Calculated properties

Calculations on SiSb₂Te₄ in R3m (R3m-ordered, unlike-pair fraction 10%) with DFT (LDA) yield a mean density of states in a window of roughly ±0.4 eV centred on EF of 0.364 states/eV per atom.
Calculations on Y₂Zr₂S₇ in C2/m with DFT-PBEsol (remark: doubtful) yield an effective mass of electrons of 1.04 m_e.
With DFT-PBEsol, we obtain for Y₂ZrIr₃ in P4/mmm ((001) plane strained biaxially by +2%) an average of the two in-plane principal stresses (tension taken as positive) of 3.708 GPa.
Calculations on FeMnCo₂Pd₈ in P3̄1m with MACE-MPA-0 (machine-learned potential) yield a volume per atom of 14.5 Å3/atom.
Calculations on COTe in R3m with r2SCAN+D4 yield a volume per atom of 27.0 Å3/atom.
With DFT (LDA), we obtain for Zr₂VSSe₅ in P3m1 a mean density of states in a window of roughly ±0.2 eV centred on EF of 0.437 states/eV per atom, a spin polarisation of the electronic states near the Fermi level of 74.03 % and a largest local spin magnetic moment μ_spin of 1.294 μ_B.
With PET-OMAD-S (machine-learned potential), we obtain for TaZr₂Ru₄Ge₂Si₂ in Immm a G_VRH of 79.10 GPa, an E_VRH of 208.8 GPa, a ν (Hill average) of 0.320, a polycrystalline longitudinal sound velocity of 5.609 km s⁻¹, a polycrystalline transverse sound velocity of 2.888 km s⁻¹ and a Debye temperature ΘD from the average sound velocity of 386.8 K.
With DFT-PBEsol, we obtain for CoPd in R3̄m (at 3 GPa) a cell length a of 2.626 Å, a c lattice constant of 12.62 Å, a mass density of 10.93 g/cm³, an average nearest-neighbour interatomic distance of 2.593 Å, a shortest center-to-vertex distance in the Pd coordination polyhedron of 2.593 Å and a largest Pd–ligand distance in the first coordination shell of 2.626 Å.
With PET-OMat-S (machine-learned potential), we obtain for Ir7Pd2 in P-62m a C44 of 61.63 GPa, a ν (Hill average) of 0.395, a polycrystalline longitudinal sound velocity of 4.375 km s⁻¹, a polycrystalline transverse sound velocity of 1.821 km s⁻¹ and a Debye temperature ΘD from the average sound velocity of 249.9 K.
Calculations on MgSc₂SiSe₆ in R3̄ with DFT-HSE06 yield a compression modulus of 53 GPa.
With r2SCAN+rVV10, we obtain for AlIr₂Cu₂₁ in P2/m (remark: doubtful: it includes the strain energy of another functional's geometry) an enthalpy of formation of -0.02 eV/atom.
Calculations on Cd4HgS2Te3 in Cm with DFT-r2SCAN yield a volume per atom of 31.1 Å3/atom.
Calculations on Mo₂ZrS₄Te₂ in P3̄m1 with r2SCAN+rVV10 yield a mean density of states in a window of roughly ±0.2 eV centred on EF of 0.214 states/eV per atom.
Calculations on gamma-Ge₃N₄ with AK13 (remark: doubtful) yield a reciprocal of the direction-averaged inverse hole effective mass of 1.017 m_e.
With MACE-MPA-0 (machine-learned potential), we obtain for TaRu₅Si₄ in P4/mmm a C44 of 76.64 GPa, a ν (Hill average) of 0.336, a polycrystalline longitudinal sound velocity of 6.532 km s⁻¹, a polycrystalline transverse sound velocity of 3.249 km s⁻¹ and a Debye temperature ΘD from the average sound velocity of 457.9 K.
With OFR2, we obtain for Cu₂HfZr₂S₈ in C2/m (remark: doubtful: it includes the strain energy of another functional's geometry) an enthalpy of formation of -1.19 eV/atom.